Calculated properties

U5CN3 (space group R3m) by r2SCAN meta-GGA → mass that the first step takes up as Fe 19.1 %